First-principles data

intermetallic Fe2Co5 (C2/m) was studied in DFT (r2SCAN), where its C11 equals 327 GPa, its C12 equals 152 GPa, its C13 equals 121 GPa, its C22 equals 291 GPa, its C23 equals 154 GPa and its C33 equals 327 GPa.
Within r2SCAN+rVV10, MnC12N4H8Se2Cl2 (P-1) is found to have a C45 of 0.9 GPa, a C46 of -1.2 GPa and a C56 of -0.3 GPa.
the strontium calcium indium germanide SrCa2In2Ge (Cmcm) was studied in DFT (r2SCAN), where its C11 equals 57.6 GPa, its C12 equals 18.8 GPa, its C13 equals 23.7 GPa, its C22 equals 77.2 GPa, its C23 equals 19.2 GPa and its C33 equals 80.4 GPa.
Within DFT (r2SCAN), the manganese nickel zinc carbide Mn2Ni4Zn2C (I4/mmm) is found to have a C11 of 272 GPa, a C12 of 83.9 GPa, a C13 of 129 GPa, a C33 of 256 GPa, a C44 of 93.8 GPa and a C66 of 92.6 GPa.
Within r2SCAN+rVV10, BiLa4AsS2 (P2/m) is found to have a C46 of 23.0 GPa.
Within r2SCAN+rVV10, InZnSbF6 (P3) is found to have a C11 of 59.7 GPa, a C12 of 47.4 GPa, a C13 of 12.7 GPa, a C33 of 9.9 GPa, a C44 of 14.8 GPa and a C14 of -2.7 GPa.
Dy3NSe3 (Pnma) was studied in DFT (r2SCAN), where its C11 equals 107 GPa, its C12 equals 35.8 GPa, its C13 equals 44.6 GPa, its C22 equals 139 GPa, its C23 equals 45.5 GPa and its C33 equals 94.4 GPa.
Within r2SCAN+rVV10, the rubidium barium tantalum sulfide RbBaTaS4 (Pnma) is found to have a C11 of 62.1 GPa, a C12 of 18.6 GPa, a C13 of 19.8 GPa, a C22 of 49.6 GPa, a C23 of 14.4 GPa and a C33 of 53.8 GPa.
La6MgGe2Se14 (P3) was studied in r2SCAN+rVV10, where its C15 equals 1.2 GPa.
intermetallic CaSc4Au5 (P4/mmm) was studied in DFT (r2SCAN), where its C11 equals 136 GPa, its C12 equals 81.3 GPa, its C13 equals 77.7 GPa, its C33 equals 148 GPa, its C44 equals 42.1 GPa and its C66 equals 48.0 GPa.
Within DFT (r2SCAN), intermetallic Zr2Ta3W (R-3m) is found to have a C11 of 221 GPa, a C12 of 127 GPa, a C13 of 146 GPa, a C33 of 265 GPa, a C44 of 43.6 GPa and a C14 of 10.4 GPa.
the strontium calcium iridium oxide SrCa2IrO6 (P21/c) was studied in DFT (r2SCAN), where its C11 equals 191 GPa, its C12 equals 89.5 GPa, its C13 equals 67.9 GPa, its C22 equals 214 GPa, its C23 equals 52.7 GPa and its C33 equals 164 GPa.
Within r2SCAN+rVV10, the barium yttrium silver telluride BaYAgTe3 (Cmcm) is found to have a C44 of 10.1 GPa, a C55 of 22.9 GPa and a C66 of 32.6 GPa.
Within DFT (r2SCAN), Sc5SiS5 (C2/m) is found to have a C44 of 46.5 GPa, a C55 of 66.7 GPa, a C66 of 46.9 GPa, a C15 of -12.9 GPa, a C25 of 0.8 GPa and a C35 of 16.4 GPa.
CaPdAu4 (F-43m) was studied in DFT (r2SCAN), where its C11 equals 152 GPa, its C12 equals 96.8 GPa and its C44 equals 47.7 GPa.
Within DFT (r2SCAN), the magnesium beryllium sulfide MgBe2S3 (Cc) is found to have a C44 of 43.3 GPa, a C55 of 35.2 GPa, a C66 of 47.1 GPa, a C15 of 15.7 GPa, a C25 of -11.5 GPa and a C35 of -0.9 GPa.